Calculated properties

[r2SCAN with semicore states] a-InGaZnO4 model prepared by cooling at 270 K/ps, Ga atom (bonded to 5 O at 1.85 to 2.03 Å) (the lower in coupling of 2 such), sample 3, generated by quenching, no defect introduced (remark: such values missed their lab check; a learned potential made the glass): C_Q (e²qQ/h) of ⁷¹Ga = -19.5 MHz
[PBEsol on r2SCAN+rVV10 geometries] rutile-structured TiO2 with Al-for-Ti and Cl-for-O substitutions (2 and 2, respectively, per 8-f.u. supercell), space group Cm, lowest-energy configuration sampled, fully relaxed at zero pressure, a ≤ b in the parent rutile frame (remark: not checked against measurements): ⟨Z*aa⟩ of O = -2.41 e, average Z*bb(O) = -2.41 e, average Born effective charge of O along the c axis = -3.10 e, ⟨Z*aa⟩ of Cl = -1.28 e, average Z*bb(Cl) = -1.28 e, average Born effective charge of Cl along the c axis = -1.21 e
[transition-state theory on r2SCAN+rVV10] amorphous Al2O3 with 7.2 OH per nm², MoCl5 adsorbed on a full inhibitor layer of 1-octanethiol (bound by OctSH + OH* → C8H17S* + H2O; 4.5 per nm²), less one molecule per cell,, 1.11 nm² cell, gas at 10 Pa (remark: not checked against measurements; one patch of a glass that a learned potential made; the slab has a lower form; with estimated vibrations): log10 θ_mol,eq (fractional, non-reactive) at 400 °C = -5.7
[HSE06 on r2SCAN geometries] amorphous mixed oxide of indium, gallium and zinc in the atomic proportions 2:2:1, H atom (of a hydroxyl; nearest O at 0.971 and 2.05 Å; its O has Ga at 1.91 Å (which has 5 O), Zn at 2.08 Å (5 O)) at interstitial H (charge +1; as a hydroxyl; nearest metals Ga at 2.4 Å, Zn at 2.5 Å, Ga at 2.5 Å, Ga at 2.8 Å and In at 2.9 Å) (remark: such values missed their lab check, which had only other elements; a learned potential made the glass; includes a lasting rearrangement of the glass): C_Q(²H) = 0.271 MHz, asymmetry parameter η of the electric field gradient tensor = 0.03
[rev-vdW-DF2] CpAl(CH3CH(CH2)CH3)2 on Al/Rh-terminated RhAl(110) (remark: some starts fell apart, so it may be short-lived): ZPE change on adsorption = -0.09 eV, Bader net charge Q_ads = -0.35 e, adsorption-induced work function shift Δφ for a surface area of 1.77 nm² per adsorbate = -0.52 eV, ω_max of the adsorbate (harmonic) = 3100 cm⁻¹
[rev-vdW-DF2] the reaction Ir(acac)(CO)2* → Ir(CH3C(O)CC(CH3)O)(CO)2* + H* on Ir(111) precovered with 5.0 O per nm², 1.61 nm² cell, acac: acetylacetonate (remark: this method missed its lab check on clean surfaces' barriers; the clean surface's cell may differ in width): ΔEa,app (covered − clean), with gas-phase reference states = 0.79 eV
[HSE06] monoclinic HfO2 [P2_1/c], Be-for-Hf substitution, overall spin moment 1 μB when the defect charge is -1, 0 μB when it is -2 (remark: it has rearranged away from the named sites; one charge is never the lowest (negative U); the host also self-traps holes; such energies were too low in their lab check): E_abs for hole photoemission to the valence band from q = -1 (vertical) = 2.47 eV
[PBE0-D3(BJ) on r2SCAN+rVV10 geometries] amorphous LaAlO3, reaction La-O + HF → La-F + H-O of one molecule with one La-O bond, at one 2.5 Å bond picked as typical, with the attacked La bonded to 6 O, and the leaving O to 1 Al and 3 La at angles of 94°, 98° and 141° to the bond (remark: a learned potential made the glass; the molecule falls apart with no barrier): calculated zone-centre energy gap of the cell at the product geometry = 5.99 eV
[RPBE on rescaled r2SCAN geometries] CuAl2 [I4/mcm], Cl trapped at a vacancy of Al, Cl next to 4 Al and 2 Cu (remark: not checked against measurements): Eb of interstitial Cl to the vacancy (no ZPE, Eb > 0 for attraction) = 1.42 eV, Cl–vacancy binding energy (relative to interstitial Cl, positive for attraction, with r2SCAN ZPE correction) = 1.43 eV
[PBE0-D3(BJ)] gas-phase reaction NiCl → Ni + Cl (remark: a ground state's spin is unsure): bond-breaking enthalpy at 298 K = 365.7 kJ/mol, ΔS_rxn at 298 K and 1 bar = 99 J/(mol K)
[scalar-relativistic r2SCAN] isolated system of one neutral cadmium atom and one neutral osmium atom, lowest-energy state found, separate α and β spatial orbitals: number of unpaired electrons (nα − nβ) at r = 0.4 Å = 4, number of unpaired electrons (nα − nβ) at r = 0.45 Å = 2, number of unpaired electrons (nα − nβ) at r = 0.7 Å = 0.00, number of unpaired electrons (nα − nβ) at r = 0.8 Å = 2, number of unpaired electrons (nα − nβ) at r = 0.9 Å = 2, number of unpaired electrons (nα − nβ) at r = 1 Å = 2
[RPBE] N at the Cu/SiO2 coincidence phase boundary, (111) plane of Cu against the O-terminated (0001) plane of α-quartz SiO2, 1 solute per 0.66 nm², 4:1 surface unit cell match, twist angle 0°, SiO2 strain 2.8% and 2.8% (remark: not checked against measurements; an idealized interface, with no sites tried inside the SiO2): E_seg,min (from a bulk Cu interstitial site, negative if bound) = -0.33 eV
[RPBE//rev-vdW-DF2] the reaction Al(CH3)I2* → AlI2* + CH3* on Al/Sc-terminated Al3Sc(111) (remark: this method puts whole depositions too far uphill): reaction energy with each species adsorbed separately = 0.51 eV
[r2SCAN] Σ57 (871)[-111] symmetric tilt grain boundary in fcc Rh (remark: a lower structure may exist; may depend on the cell's size): r_max of interstitial sites (site centre to nearest nucleus) = 2.10 Å
[ωB97M-V//ωB97X-D3(BJ)] abstraction reaction MoOF4 + SiCl3 → MoOF3 + SiCl3F in the gas phase: Eckart κ(T) for the highest transition state at T = 100 °C = 1, Eckart κ(T) for the highest transition state at T = 200 °C = 1, Eckart κ(T) for the highest transition state at T = 300 °C = 1, Eckart κ(T) for the highest transition state at T = 400 °C = 1
[HISS] substitutional F on the O site in amorphous In-Ga-O (In:Ga = 1:5), O site, originally CN = 3 with r(O–Ga) = 1.85, 1.87, 1.95 Å, EC − EF = 0, w.r.t. ½F2 and ½O2 (remark: a learned potential made the glass; not checked against measurements; one site in one model; may include the glass's own relaxation; the ion has left its site, so it's more like an interstitial near a neutral vacancy): ΔEf (charge -1) = 0.40 eV